Simulation summary

MACE-MPA-0 (machine-learned potential) run on tetragonal beryllium silver tin selenide BeAg2SnSe4 in I-4 finished: shear modulus (Hill average) = 16.36 GPa, Young's modulus (Hill average) = 44.05 GPa, elastic constant C11 = 62.79 GPa, elastic constant C12 = 42.12 GPa, elastic constant C13 = 40.44 GPa, elastic constant C33 = 58.88 GPa